Relaxed structures from a DFT study of the aqueous equilibrium [Ce(H3SiO4)2(H2O)6]⁺ ⇌ [Ce(H3SiO4)2(OH)(H2O)4] + H2O + H⁺; ligand, in any protonation state: silicate

They can include metastable forms and fragments. Learned potentials proposed many of the starting structures.

A dissolved species with 12 outer waters (1 Ce, 44 H, 27 O and 2 Si atoms, charge +1, doublet), relaxed in B3LYP-D4 in a continuum of water:
74
pbc="F F F"
Ce -0.033 0.258 -0.309
O 0.954 0.061 4.096
Si 0.13 1.294 3.356
O -0.012 1.117 1.781
O 1.034 2.591 3.808
O -1.377 1.373 4.052
O 2.287 -0.045 0.149
Si 3.253 -0.714 1.225
O 3.312 -0.053 2.721
O 4.834 -0.75 0.781
O 2.678 -2.297 1.372
O -0.019 -2.045 1.031
O -1.129 0.423 -2.853
O -2.449 -0.804 -0.292
O 0.667 -1.775 -1.917
O 1.048 2.309 -1.597
O 3.194 0.7 -2.251
H -0.424 -2.753 0.507
H 2.675 0.219 -2.93
H -0.468 0.761 -3.475
H -2.32 -1.652 -0.806
H 1.426 -2.344 -1.644
H 2.48 -0.046 3.256
H -2.096 1.618 3.408
H 0.564 2.551 -2.402
H 5.004 -1.026 -0.153
H 0.86 3.451 3.348
H 3.025 -2.841 2.096
H -1.531 -0.355 -3.306
H 1.91 1.94 -1.91
H -3.001 -0.242 -0.858
H 0.53 -0.839 4.039
H 2.888 0.344 -1.369
H 0.926 -1.42 -2.796
H 0.933 -2.292 1.126
O -1.904 2.197 -0.156
H -1.39 3.034 -0.105
H -2.47 2.271 -0.961
O -0.083 4.297 -0.032
H -0.223 5.072 -0.597
H 0.531 3.716 -0.533
O -2.445 -1.65 -4.148
H -3.344 -1.393 -4.41
H -2.038 -2 -4.956
O -3.936 -0.868 2.01
H -4.821 -1.209 1.81
H -3.413 -0.964 1.177
O 2.853 -3.274 -1.201
H 2.833 -4.233 -1.34
H 2.822 -3.139 -0.226
O -1.809 -2.951 -1.758
H -0.872 -2.643 -1.823
H -2.182 -2.674 -2.621
O 1.725 -0.687 -4.241
H 1.227 -0.151 -4.878
H 2.256 -1.294 -4.78
O -3.326 1.867 2.228
H -3.669 0.949 2.163
H -2.85 2.01 1.376
O -3.243 2.153 -2.542
H -4.064 1.637 -2.527
H -2.536 1.509 -2.787
O -2.68 -1.074 4.491
H -3.175 -1.079 3.642
H -2.224 -0.202 4.481
O 0.605 4.95 2.542
H 0.361 4.741 1.608
H -0.164 5.413 2.905
O 4.982 -1.526 -1.868
H 4.29 -2.216 -1.774
H 4.492 -0.734 -2.174
O -0.321 -2.303 3.811
H -0.336 -2.29 2.83
H -1.216 -1.98 4.08

A dissolved species with 12 outer waters (1 Ce, 44 H, 27 O and 2 Si atoms, charge +1, doublet), relaxed in B3LYP-D4 in a continuum of water:
74
pbc="F F F"
Ce -0.696 0.365 -0.737
O 0.479 1.821 3.613
Si -0.416 2.432 2.358
O -0.945 1.27 1.397
O 0.586 3.506 1.603
O -1.685 3.307 2.946
O 1.557 0.217 -0.033
Si 2.434 -0.356 1.166
O 2.67 0.652 2.453
O 3.982 -0.696 0.726
O 1.682 -1.74 1.721
O -0.787 -1.838 0.562
O -0.327 1.106 -3.201
O -2.911 -1.013 -1.398
O 0.391 -1.751 -2.142
O 0.216 2.879 -1.004
O 2.429 1.368 -2.327
H -1.615 -2.084 1.017
H 2.664 0.603 -2.893
H 0.64 1.257 -3.182
H -2.692 -1.584 -2.176
H 0.792 -2.401 -1.522
H 1.878 1.002 2.932
H -2.558 3.051 2.573
H 1.05 2.813 -1.498
H 4.096 -1.242 -0.086
H 1.572 3.443 1.717
H 1.679 -1.936 2.691
H -0.509 0.496 -3.958
H 0.447 3.211 -0.101
H -3.487 -0.301 -1.721
H 0.041 1.064 4.095
H 2.211 0.946 -1.454
H 1.13 -1.5 -2.743
H -0.031 -1.899 1.185
O -2.968 1.787 -0.905
H -3.348 1.957 -0.014
H -2.749 2.675 -1.272
O 3.264 3.275 1.846
H 3.253 2.307 2.026
H 3.683 3.366 0.976
O -3.51 -2.152 1.03
H -4.067 -2.944 1.029
H -3.476 -1.826 0.1
O 1.81 -3.483 -0.44
H 1.75 -3.068 0.451
H 1.61 -4.422 -0.318
O -3.957 2.204 1.729
H -3.795 1.332 2.163
H -4.881 2.43 1.912
O 4.039 -2.35 -1.513
H 3.315 -2.93 -1.171
H 4.811 -2.924 -1.629
O -0.946 -0.592 -5.254
H -1.37 -1.322 -4.745
H -1.647 -0.232 -5.818
O 2.695 -1.128 -3.552
H 3.296 -1.613 -2.936
H 2.898 -1.449 -4.443
O 1.366 -2.151 4.377
H 2.083 -1.819 4.942
H 1.236 -3.072 4.654
O -2.806 -0.095 2.761
H -3.123 -0.866 2.246
H -2.093 0.317 2.198
O -1.838 -2.45 -3.431
H -1.964 -3.398 -3.584
H -0.963 -2.35 -2.965
O -2.012 4.192 -1.879
H -1.12 3.824 -1.671
H -2.04 4.264 -2.845
O -0.766 -0.301 4.719
H -0.129 -1.03 4.562
H -1.506 -0.431 4.085

A dissolved species (1 Ce, 17 H, 14 O and 2 Si atoms, doublet), relaxed in B3LYP-D4 in a continuum of water:
34
pbc="F F F"
Ce -0.585 0.603 -0.532
O 1.527 -0.542 -0.424
Si 3.048 -0.1 -0.165
O 3.213 1.53 -0.328
O 3.594 -0.614 1.308
O 4.161 -0.813 -1.169
O -0.698 -0.228 1.742
Si 0.134 -1.426 2.379
O 1.519 -0.942 3.169
O -0.697 -2.322 3.488
O 0.692 -2.453 1.206
O -1.118 -2.053 -0.967
O 0.002 0.307 -3.076
O -1.832 2.551 -1.893
O 0.783 2.436 -0.187
O -2.174 1.916 1.371
O -3.231 0.179 -1.031
H 2.316 2.002 -0.289
H 2.921 -0.689 2.019
H 4.162 -0.517 -2.091
H 1.443 -0.219 3.81
H -1.629 -2.507 3.297
H 1.131 -1.892 0.499
H -0.642 -2.493 -0.234
H -2.054 -2.259 -0.82
H -0.721 0.445 -3.709
H 0.386 -0.552 -3.313
H -1.406 2.842 -2.714
H -2.68 2.163 -2.165
H 0.541 3.341 -0.425
H -3.121 1.737 1.272
H -1.811 1.143 1.868
H -3.433 -0.532 -1.66
H -3.742 -0.041 -0.236

A dissolved species (1 Ce, 17 H, 14 O and 2 Si atoms, doublet), relaxed in B3LYP-D4 in a continuum of water:
34
pbc="F F F"
Ce 0.296 -0.879 0.029
O -1.419 0.314 -0.972
Si -1.748 1.723 -1.637
O -3.188 1.737 -2.47
O -0.497 1.989 -2.729
O -1.899 3.009 -0.655
O 0.08 3.576 0.803
Si 0.647 2.396 1.704
O 1.092 1.016 1.002
O 1.926 3.019 2.601
O -0.518 1.89 2.839
O -1.357 -0.542 2.072
O 1.459 0.233 -2.071
O -1.692 -2.707 -0.099
O 0.854 -2.704 1.901
O 2.924 -1.416 0.074
O 0.789 -2.882 -1.692
H -3.35 0.988 -3.06
H -0.406 2.873 -3.115
H -1.077 3.239 -0.047
H 2.411 2.37 3.13
H -1.1 2.579 3.19
H -1.129 0.35 2.446
H -1.193 -1.172 2.789
H 1.602 -0.382 -2.806
H 0.833 0.916 -2.417
H -1.458 -3.57 0.278
H -2.463 -2.415 0.412
H 1.513 -3.367 1.641
H 0.082 -3.218 2.186
H 3.4 -0.769 -0.471
H 3.151 -2.276 -0.312
H -0.007 -3.195 -2.15
H 1.438 -2.722 -2.395

A dissolved species (1 Ce, 15 H, 13 O and 2 Si atoms, doublet), relaxed in B3LYP-D4 in a continuum of water:
31
pbc="F F F"
Ce 0.337 -1.111 0.461
O -1.464 -0.083 -0.616
Si -1.798 1.127 -1.573
O -3.176 1.005 -2.48
O -0.503 1.326 -2.602
O -2.04 2.521 -0.703
O -0.009 1.769 3.023
Si 0.85 2.271 1.704
O 1.226 1.014 0.792
O 0.021 3.455 0.902
O 2.154 3.155 2.238
O -0.387 -0.796 2.668
O 1.427 -0.52 -1.948
O -1.497 -3.025 0.868
O 0.962 -3.41 -0.76
O 2.866 -1.717 1.032
H -3.219 0.298 -3.141
H -0.542 1.996 -3.299
H -2.458 3.271 -1.152
H -0.725 3.147 0.341
H 2.771 2.693 2.823
H -0.217 0.778 2.975
H -1.211 -1.183 2.995
H 1.358 -1.268 -2.56
H 0.826 0.169 -2.316
H -2.241 -2.709 1.403
H -1.905 -3.391 0.067
H 1.622 -3.364 -1.469
H 0.23 -3.927 -1.131
H 3.498 -0.999 0.868
H 3.246 -2.493 0.591

A dissolved species (1 Ce, 13 H, 12 O and 2 Si atoms, doublet), relaxed in B3LYP-D4 in a continuum of water:
28
pbc="F F F"
Ce 0.709 0.255 -1.596
O 1.281 -0.196 0.682
Si 0.778 -1.145 1.856
O -0.144 -2.329 1.099
O -0.133 -0.383 2.995
O 1.932 -1.875 2.778
O -0.135 2.236 -0.72
Si -0.345 2.598 0.819
O 1.044 2.455 1.705
O -0.791 4.15 1.156
O -1.494 1.579 1.479
O 0.692 -2.403 -1.551
O -1.716 -0.496 -0.384
O 2.61 0.889 -2.581
O -0.999 -0.08 -3.546
H 3.359 1.497 -2.602
H -0.678 -0.508 -4.356
H -2.476 -0.701 -0.949
H 0.066 -2.812 -2.168
H -1.794 0.889 0.845
H 2.567 -2.452 2.329
H -1.648 4.45 0.821
H -0.505 -3.051 1.634
H -0.689 0.345 2.64
H -1.484 -1.33 0.074
H 1.452 1.585 1.506
H -1.811 -0.558 -3.31
H 0.35 -2.61 -0.653

A dissolved species (1 Ce, 17 H, 14 O and 2 Si atoms, doublet), relaxed in B3LYP-D4 in a continuum of water:
34
pbc="F F F"
Ce -0.407 0.394 0.274
O 1.312 1.331 -1.163
Si 2.883 1.123 -1.026
O 3.81 1.571 -2.317
O 3.337 2.033 0.309
O 3.303 -0.449 -0.795
O -1.852 -1.481 0.767
Si -1.644 -3.004 0.334
O -2.642 -4.083 1.091
O -1.972 -3.233 -1.29
O -0.078 -3.46 0.511
O 1.139 1.71 1.952
O -0.68 -0.829 -2.013
O -0.724 2.944 -0.793
O 1.286 -1.214 0.747
O -3.15 0.511 -0.41
O -1.856 1.504 2.166
H 1.609 -1.169 1.659
H -1.14 -1.697 -1.977
H -0.589 3.627 -0.119
H -2.76 1.645 1.841
H -2.725 -4.009 2.054
H 1.988 1.923 1.496
H 3.79 2.502 -2.583
H -3.004 -0.395 -0.039
H 0.531 -2.659 0.615
H 2.608 -0.882 -0.206
H 4.248 1.95 0.626
H -2.902 -3.194 -1.562
H 0.782 2.561 2.248
H -1.576 2.362 2.521
H -3.268 0.381 -1.363
H 0.158 -0.992 -2.473
H 0.185 2.674 -1.082

A dissolved species (1 Ce, 17 H, 14 O and 2 Si atoms, doublet), relaxed in B3LYP-D4 in a continuum of water:
34
pbc="F F F"
Ce -0.376 0.667 0.611
O -2.182 -0.29 -0.493
Si -2.345 -1.753 -1.101
O -0.968 -2.293 -1.814
O -3.597 -1.798 -2.178
O -2.647 -2.88 0.105
O 0.893 -0.85 -0.672
Si 2.426 -0.601 -1.124
O 3.279 0.167 -0.012
O 2.251 0.312 -2.536
O 3.202 -2.018 -1.539
O 1.769 2.3 0.444
O -0.086 1.669 -1.86
O -1.03 -1.492 1.995
O 1.685 -0.199 2.131
O -1.515 3.024 0.468
O -1.1 1.411 3.029
H 1.968 2.655 1.324
H -0.226 -1.972 2.246
H 2.763 -2.57 -2.202
H -1.8 3.284 -0.423
H -0.917 0.753 3.719
H 0.744 1.288 -2.231
H -0.163 -1.796 -1.46
H 1.933 0.411 2.841
H 3.046 0.736 -2.891
H -3.535 -2.874 0.494
H -3.805 -2.648 -2.594
H -2.301 3.133 1.027
H -1.573 -2.128 1.482
H -0.728 2.242 3.366
H 2.409 -0.116 1.442
H 2.475 1.598 0.276
H 0.049 2.628 -1.869

A dissolved species (1 Ce, 13 H, 12 O and 2 Si atoms, doublet), relaxed in B3LYP-D4 in a continuum of water:
28
pbc="F F F"
Ce 0.845 -0.619 1.076
O -1.132 2.195 -0.328
Si 0.248 2.108 -1.229
O 1.23 0.995 -0.656
O -0.344 1.78 -2.754
O 1.039 3.56 -1.283
O -1.257 -0.873 -2.824
Si -1.913 -1.177 -1.337
O -0.828 -1.497 -0.208
O -2.917 -2.453 -1.651
O -2.885 0.1 -0.923
O 3.181 0.773 1.141
O 2.108 -2.896 0.663
O -0.545 1.041 1.92
O 0.532 -1.68 3.455
H 2.737 1.213 0.378
H -0.249 -1.4 3.959
H 1.553 -3.685 0.553
H -1.314 0.819 2.464
H 0.242 1.96 -3.505
H -2.391 0.922 -0.702
H 0.543 4.33 -1.6
H -3.171 -3.006 -0.898
H -0.914 0.04 -2.937
H 2.815 -3.166 1.27
H -0.984 1.819 0.612
H 3.235 1.447 1.836
H 0.536 -2.649 3.509

A dissolved species (1 Ce, 15 H, 13 O and 2 Si atoms, doublet), relaxed in B3LYP-D4 in a continuum of water:
31
pbc="F F F"
Ce -0.203 0.21 0.783
O 1.03 -1.548 -0.561
Si 0.147 -2.729 0.086
O -1.052 -1.997 0.873
O -0.299 -3.81 -1.093
O 1.024 -3.565 1.254
O -0.754 0.937 -1.42
Si 0.111 0.84 -2.758
O 1.383 1.937 -2.688
O -0.74 1.104 -4.151
O 0.828 -0.614 -2.958
O -0.347 2.758 1.581
O 1.596 -0.95 2.397
O -1.266 0.329 3.184
O 2.004 1.444 0.025
O -2.794 0.867 0.252
H 1.946 1.711 -0.92
H -1.862 -0.408 3.393
H -0.783 -4.6 -0.81
H -1.312 1.885 -4.186
H 1.591 -1.915 2.226
H -3.07 1.724 0.609
H 0.21 3.339 1.038
H 1.779 -4.085 0.941
H 0.937 -1.082 -2.058
H 1.352 -0.857 3.331
H -1.237 3.139 1.519
H 2.781 0.866 0.078
H -2.383 1.065 -0.622
H -1.772 1.13 3.395
H 1.154 2.878 -2.739

A dissolved species with 12 outer waters (1 Ce, 39 H, 25 O and 2 Si atoms, doublet), relaxed in B3LYP-D4 in a continuum of water:
67
pbc="F F F"
Ce -0.139 -0.43 1.05
O -1.869 0.503 -0.229
Si -2.153 1.658 -1.288
O -3.427 1.397 -2.294
O -0.832 1.911 -2.269
O -2.519 3.075 -0.507
O -1.122 2.433 3.425
Si -0.087 3.033 2.308
O 0.574 1.848 1.431
O -0.823 4.155 1.347
O 1.023 3.898 3.185
O -1.468 -0.075 2.922
O 0.919 -0.332 -1.567
O -0.201 -2.737 2.234
O -0.493 -2.484 -0.864
O 2.285 -1.425 1.063
H -3.361 0.65 -2.955
H -0.036 2.349 -1.851
H -3.071 3.697 -1.031
H -1.447 3.806 0.668
H 1.639 4.455 2.688
H -1.301 1.435 3.312
H -1.351 -0.662 3.683
H 1.832 0.003 -1.417
H 0.413 0.388 -1.986
H -1.131 -3.056 2.105
H 0.389 -3.378 1.788
H 0.142 -1.951 -1.392
H -0.024 -3.296 -0.62
H 2.819 -1.015 0.348
H 2.283 -2.399 0.921
O -4.345 4.049 -2.41
H -3.986 4.547 -3.16
H -4.209 3.106 -2.644
O -2.828 -2.694 -2.262
H -3.007 -3.603 -2.546
H -1.947 -2.718 -1.812
O -3.745 -1.431 0.092
H -3.625 -1.924 -0.746
H -3.092 -0.687 0.012
O -0.673 0.604 -4.697
H 0.118 0.045 -4.655
H -0.66 1.121 -3.857
O 1.298 2.858 -0.977
H 2.067 2.333 -1.251
H 1.053 2.483 -0.087
O 3.634 -0.388 3.273
H 3.17 -0.888 2.565
H 4.563 -0.707 3.248
O -3.094 -0.594 -4.04
H -2.2 -0.315 -4.348
H -2.949 -1.386 -3.47
O -2.831 -3.306 1.86
H -3.164 -2.615 1.227
H -3.018 -4.152 1.427
O 3.412 0.399 -0.728
H 4.276 0.426 -1.163
H 3.476 0.98 0.083
O 3.3 1.791 1.56
H 2.309 1.835 1.567
H 3.509 1.105 2.235
O 6.312 -1.211 3.243
H 6.782 -0.863 2.469
H 6.419 -2.173 3.177
O 1.898 -4.153 0.966
H 1.841 -4.621 0.118
H 2.472 -4.704 1.521

A dissolved species with 12 outer waters (1 Ce, 39 H, 25 O and 2 Si atoms, doublet), relaxed in B3LYP-D4 in a continuum of water:
67
pbc="F F F"
Ce 0.682 -1.465 1.097
O -1.029 -0.258 -0.003
Si -1.2 0.893 -1.096
O -2.476 0.583 -2.107
O 0.181 1.03 -1.997
O -1.478 2.392 -0.466
O -0.291 1.227 3.558
Si 0.809 1.896 2.53
O 1.471 0.738 1.651
O 0.109 3.097 1.637
O 1.927 2.791 3.382
O 0.109 -1.299 3.392
O 2.129 -0.639 -1.01
O -1.242 -3.201 1.399
O 1.046 -3.556 -0.457
O 3.199 -2.053 1.703
H -2.478 -0.323 -2.505
H 0.584 1.932 -2.179
H -2.364 2.535 -0.025
H -0.475 2.823 0.887
H 2.32 2.371 4.161
H -0.167 0.199 3.593
H -0.65 -1.824 3.684
H 2.34 -1.336 -1.663
H 1.514 -0.013 -1.456
H -2.015 -2.862 1.912
H -1.569 -3.445 0.506
H 1.673 -3.421 -1.2
H 0.173 -3.754 -0.867
H 3.676 -1.22 1.477
H 3.606 -2.741 1.154
O 2.003 4.385 -0.005
H 1.296 4.03 0.579
H 2.828 4.041 0.41
O 3.973 0.547 0.959
H 3.016 0.676 1.26
H 3.859 0.344 0.015
O -2.606 0.4 2.132
H -1.939 0.793 2.735
H -2.061 0.118 1.348
O 4.085 3.305 1.541
H 4.206 2.373 1.25
H 3.436 3.224 2.271
O -1.574 -3.853 -1.287
H -1.928 -4.696 -1.605
H -1.8 -3.183 -1.981
O -3.824 2.528 0.826
H -4.385 2.102 0.137
H -3.53 1.786 1.406
O 2.84 -2.916 -2.499
H 3.769 -3.165 -2.371
H 2.622 -3.205 -3.399
O -2.084 -1.919 -3.161
H -2.643 -2.198 -3.903
H -1.212 -1.658 -3.561
O 1.296 3.378 -2.417
H 1.621 3.739 -1.547
H 2.084 3.301 -2.976
O -5.028 1.296 -1.345
H -4.146 0.984 -1.661
H -5.522 0.488 -1.139
O -3.213 -2.119 2.96
H -4.133 -2.309 2.726
H -3.07 -1.169 2.712
O 0.29 -0.912 -3.996
H 1.046 -1.468 -3.75
H 0.317 -0.164 -3.357

A dissolved species with 12 outer waters (1 Ce, 41 H, 26 O and 2 Si atoms, doublet), relaxed in B3LYP-D4 in a continuum of water:
70
pbc="F F F"
Ce 0.836 0.779 -0.04
O -1.472 0.545 -0.695
Si -2.222 -0.674 -1.431
O -1.436 -1.163 -2.781
O -3.783 -0.269 -1.819
O -2.315 -2.023 -0.469
O 0.998 -0.708 -2.045
Si 2.339 -1.491 -1.606
O 2.896 -0.627 -0.349
O 3.484 -1.61 -2.806
O 2.059 -3.085 -1.269
O 2.816 2.313 1.018
O 1.738 2.422 -1.858
O 0.087 -1.46 0.903
O 3.149 -1.079 2.204
O -0.135 3.026 1.035
O 0.996 0.543 2.684
H 3.538 2.17 0.362
H 0.587 -2.176 1.363
H 1.118 -3.379 -1.178
H 0.354 3.264 1.838
H 1.804 -0.029 2.704
H 2.711 2.388 -1.776
H -0.44 -1.08 -2.624
H 4.06 -0.938 2.5
H 3.91 -0.782 -3.07
H -2.793 -1.94 0.408
H -3.885 0.683 -2.028
H -1.027 2.702 1.337
H -0.701 -1.868 0.5
H 1.246 1.367 3.129
H 3.14 -0.936 1.202
H 3.142 1.913 1.837
H 1.446 3.338 -1.621
O -3.525 -1.648 1.869
H -4.22 -1.023 1.553
H -2.891 -1.119 2.398
O 1.608 -3.301 2.225
H 1.264 -3.488 3.111
H 2.288 -2.595 2.354
O -5.42 -0.138 0.524
H -4.958 -0.277 -0.329
H -5.355 0.833 0.657
O -1.611 -0.163 3.38
H -0.652 -0.014 3.202
H -1.729 -0.026 4.331
O -4.79 2.589 0.678
H -3.947 2.353 1.146
H -5.181 3.325 1.173
O -3.211 2.56 -1.717
H -2.46 2.056 -1.335
H -3.804 2.718 -0.954
O -0.498 -4.056 -1.154
H -1.204 -3.415 -0.914
H -0.564 -4.76 -0.492
O -2.407 1.731 1.527
H -2.24 1.118 2.278
H -2.149 1.209 0.716
O 0.516 4.708 -1.048
H 0.197 4.231 -0.247
H 1.047 5.445 -0.711
O 4.317 1.488 -1.098
H 5.27 1.346 -1.19
H 3.91 0.608 -0.843
O 1.189 0.911 -4.211
H 1.382 1.702 -3.675
H 1.109 0.227 -3.497
O 3.627 -5.159 -2.124
H 3.782 -5.7 -1.336
H 3.067 -4.41 -1.805

A dissolved species with 12 outer waters (1 Ce, 41 H, 26 O and 2 Si atoms, doublet), relaxed in B3LYP-D4 in a continuum of water:
70
pbc="F F F"
Ce 0.205 0.257 0.709
O -1.732 -0.839 0.023
Si -1.98 -1.898 -1.148
O -0.581 -2.644 -1.583
O -2.718 -1.211 -2.454
O -2.967 -3.147 -0.654
O 1.423 -1.49 -0.347
Si 2.917 -1.349 -0.94
O 3.804 -0.273 -0.154
O 2.666 -0.877 -2.547
O 3.728 -2.802 -0.974
O 2.222 1.965 0.117
O 0.36 0.646 -1.853
O -0.151 -1.794 2.375
O 2.532 -0.165 2.192
O -1.284 2.301 -0.061
O -0.291 1.594 2.955
H 2.418 2.339 1
H 0.681 -2.196 2.725
H 3.281 -3.536 -1.421
H -1.948 1.981 -0.718
H -0.606 0.921 3.604
H 1.089 0.206 -2.329
H 0.238 -2.26 -1.125
H 2.674 0.711 2.605
H 3.438 -0.565 -3.042
H -3.917 -2.971 -0.579
H -2.182 -0.979 -3.267
H -1.828 2.57 0.715
H -0.725 -2.549 2.092
H -1.091 2.142 2.791
H 3.148 -0.205 1.402
H 2.925 1.28 -0.035
H -0.115 1.217 -2.495
O 2.291 2.526 2.9
H 1.338 2.343 3.069
H 2.582 3.144 3.586
O -0.088 4.155 -1.74
H -0.547 5.005 -1.68
H -0.497 3.591 -1.041
O -3.144 1.467 -1.94
H -3.128 0.49 -2.079
H -4.077 1.722 -1.881
O -1.763 -3.917 1.743
H -2.414 -4.024 2.454
H -2.295 -3.723 0.938
O -3.362 -0.074 2.061
H -2.864 -0.324 2.864
H -2.803 -0.393 1.303
O -2.756 2.564 2.201
H -3.467 3.153 2.492
H -3.128 1.641 2.165
O 2.306 -2.603 3.278
H 2.391 -2.615 4.243
H 2.544 -1.682 3.002
O -1.314 -0.48 -4.615
H -1.05 0.437 -4.414
H -0.498 -1.027 -4.489
O -1.511 -0.477 4.257
H -1.483 -0.85 5.15
H -0.985 -1.09 3.678
O -1.078 2.291 -3.574
H -0.711 3.069 -3.095
H -1.923 2.105 -3.107
O 5.54 1.159 -1.555
H 5.027 1.913 -1.88
H 4.885 0.617 -1.024
O 0.702 -2.23 -4.014
H 1.463 -1.755 -3.612
H 0.181 -2.507 -3.225

A dissolved species with 12 outer waters (1 Ce, 43 H, 27 O and 2 Si atoms, doublet), relaxed in B3LYP-D4 in a continuum of water:
73
pbc="F F F"
Ce 0.985 -0.085 0.882
O 1.052 -0.465 -1.418
Si 2.277 -0.358 -2.453
O 1.948 -1.025 -3.919
O 2.685 1.216 -2.772
O 3.638 -1.046 -1.821
O 3.358 0.087 0.641
Si 3.466 1.709 0.634
O 1.901 2.146 0.785
O 4.18 2.308 -0.73
O 4.41 2.332 1.836
O -2.384 -0.714 2.788
O -0.899 -2.29 -1.138
O 1.488 -2.231 2.223
O -1.248 1.165 0.258
O -0.047 0.681 3.178
O -1.125 -2.831 1.575
O 0.758 3.239 2.899
H 1.718 -1.991 -3.986
H 1.936 1.841 -2.977
H 3.726 -0.751 -0.874
H 3.733 1.992 -1.55
H 4.016 2.232 2.737
H -2.658 -1.053 3.654
H -1.867 -1.458 2.376
H -1.681 -1.687 -1.156
H -0.134 -1.685 -1.346
H 1.676 -1.891 3.126
H 0.601 -2.651 2.251
H -0.902 2.02 -0.127
H -1.71 1.412 1.075
H 0.005 1.67 3.174
H -0.986 0.384 3.139
H -1.927 -3.405 1.592
H -0.985 -2.642 0.614
H 1.23 2.883 2.088
H 0.203 3.966 2.551
O -1.339 -3.452 -3.521
H -1.861 -4.265 -3.447
H -1.19 -3.136 -2.588
O 1.287 -3.605 -4.25
H 1.733 -4.204 -3.633
H 0.328 -3.649 -4.006
O -0.74 5.149 1.395
H -1.696 5.225 1.548
H -0.42 6.065 1.379
O 3.073 2.073 4.238
H 2.261 2.553 3.987
H 2.785 1.142 4.352
O -0.427 0.527 -4.616
H -1.22 0.008 -4.337
H 0.334 -0.074 -4.479
O -2.648 -0.955 -3.884
H -2.832 -0.758 -2.939
H -2.278 -1.863 -3.87
O 0.562 2.773 -3.319
H 0.024 2.033 -3.685
H 0.221 2.977 -2.421
O -3.621 -4.037 1.513
H -4.034 -3.173 1.283
H -3.779 -4.605 0.744
O -2.972 -0.457 -1.155
H -3.589 -0.776 -0.457
H -2.401 0.208 -0.704
O 1.973 -0.584 4.446
H 1.142 -0.143 4.143
H 1.814 -0.845 5.366
O -4.412 -1.404 1.025
H -3.81 -1.036 1.716
H -5.298 -1.074 1.24
O 0.031 3.326 -0.64
H 0.829 2.948 -0.162
H -0.268 4.067 -0.073

A dissolved species with 12 outer waters (1 Ce, 43 H, 27 O and 2 Si atoms, doublet), relaxed in B3LYP-D4 in a continuum of water:
73
pbc="F F F"
Ce -0.68 0.057 -0.023
O 0.037 -0.578 -2.091
Si 1.409 -0.578 -2.917
O 1.412 -1.75 -4.088
O 1.61 0.885 -3.673
O 2.72 -0.808 -1.956
O 1.842 0.464 0.159
Si 1.72 2.07 -0.022
O 0.121 2.339 0.12
O 2.322 2.602 -1.472
O 2.631 2.948 1.042
O -3.11 -0.758 0.692
O -2.113 -1.955 -2.999
O -0.172 -2.504 0.192
O -2.178 1.468 -1.7
O -0.444 -0.2 2.58
O -2.448 -3.24 1.513
O -0.992 2.438 2.682
H 1.206 -2.622 -3.685
H 0.749 1.273 -3.975
H 2.547 -0.368 -1.067
H 2.063 2.1 -2.272
H 2.737 2.587 1.963
H -3.518 -0.277 1.429
H -3.003 -1.695 1.002
H -2.885 -1.454 -2.666
H -1.324 -1.478 -2.631
H -0.974 -2.94 0.565
H 0.038 -2.946 -0.664
H -2.448 2.339 -1.368
H -3.012 0.954 -1.833
H 0.537 -0.308 2.709
H -0.649 0.743 2.816
H -2.185 -3.044 2.452
H -2.995 -4.039 1.53
H -0.57 2.524 1.793
H -0.414 2.956 3.285
O 1.366 5.303 1.866
H 0.557 5.27 1.304
H 1.902 4.551 1.523
O -0.766 4.834 0.09
H -0.475 3.874 0.056
H -1.628 4.821 0.533
O 2.059 -3.169 1.637
H 1.849 -3.875 2.267
H 1.202 -2.952 1.191
O 3.124 -4.129 -0.751
H 2.834 -3.845 0.148
H 3.419 -5.045 -0.644
O 0.796 -3.756 -2.145
H 1.656 -3.973 -1.703
H 0.389 -4.612 -2.345
O -1.532 -2.341 3.874
H -1.171 -1.505 3.485
H -2.211 -2.059 4.505
O 0.845 3.903 4.146
H 1.021 4.536 3.4
H 0.658 4.444 4.928
O -0.954 1.622 -4.338
H -1.127 0.745 -4.754
H -1.384 1.574 -3.458
O 2.239 -0.519 2.56
H 2.174 -0.148 1.627
H 2.301 -1.489 2.423
O 2.853 2.036 3.575
H 2.1 2.546 3.943
H 2.558 1.109 3.471
O -4.15 -0.384 -1.806
H -5.11 -0.313 -1.915
H -3.985 -0.589 -0.855
O -1.139 -0.999 -5.4
H -1.635 -1.383 -4.637
H -0.223 -1.288 -5.222
